DFT results

SCAN+rVV10 gives tetragonal ScSbTe (P4/nmm) a formation energy per atom of -0.96 eV/atom.
DFT (PBEsol) predicts that hexagonal Hf2NbB6 (P6/mmm) has a formation energy per atom of -0.98 eV/atom.
DFT (PBEsol) predicts that tetragonal RhPdNi2Ge2 (P4mm) has a formation energy per atom of -0.49 eV/atom.
HSE06 hybrid DFT predicts that tetragonal Mg2PbZn2Te5 (I-4m2) has a formation energy per atom of -0.67 eV/atom.
DFT-LDA gives tetragonal AuAlSe2 (I-42d) a formation energy per atom of -0.45 eV/atom.
HSE06 hybrid DFT predicts that RbAlSbH (P63mc) has a formation energy per atom of -0.42 eV/atom.
OFR2 gives Ag2PF8 (C2/m) (remark: doubtful: it includes the strain energy of another functional's geometry) a formation energy per atom of -1.85 eV/atom.
TM predicts that rhombohedral Sb2Se3 (R-3m) (remark: doubtful: it includes the strain energy of another functional's geometry) has a formation energy per atom of -0.27 eV/atom. Measurements on Sb2Se3 (orthorhombic, Pnma) find a formation enthalpy of -0.2645 eV/atom (298 K).
AM05 predicts that monoclinic Ba2Cu2Cd2Te5 (C2/m) (remark: doubtful: it includes the strain energy of another functional's geometry) has a formation energy per atom of -0.75 eV/atom.
DFT (PBEsol) predicts that alpha-ThSi2-type lanthanum disilicide has a formation energy per atom of -0.73 eV/atom. Experimentally, it has a formation enthalpy of -44.4 kcal/mol (298 K).
HSE06 hybrid DFT predicts that monoclinic Sr4MgZn3Ge4 (C2/m) (remark: doubtful: it includes the strain energy of another functional's geometry) has a formation energy per atom of -0.55 eV/atom.
r2SCAN+rVV10 gives trigonal Hf3Ti2Se7Te3 (P3m1) a formation energy per atom of -1.27 eV/atom.